{"formula": "α-quartz silicon(IV) oxide", "case": "C_i defect, charge -1, spin 1/2, about C1 symmetry", "xc": "hybrid DFT (HSE06)", "integrated spin density summed over all C sites [electrons]": 0.61, "integrated spin density summed over all O sites [electrons]": 0.30, "integrated spin density summed over all Si sites [electrons]": 0.09}